With r²SCAN+rVV10, we obtain for one HCl molecule in amorphous SiO2 of ordinary density, built by bond switching (at one cell's bottleneck, in a ring of 7 Si and 7 O atoms, centred 2.36 Å from the nearest atom of the undisturbed glass, closest contact H to O 1.47 Å) (remark: the glass is a bond-switching model) a length of the jump through the saddle point of 5.0 angstrom, a Δr_max of the glass atoms (initial to final state of the jump) of 0.2 angstrom, an activation energy for that single hop out of the shallower well (coarser computational settings) of 1.04 eV and an energy barrier for that single jump from its lower-energy side at coarser settings of 1.36 eV.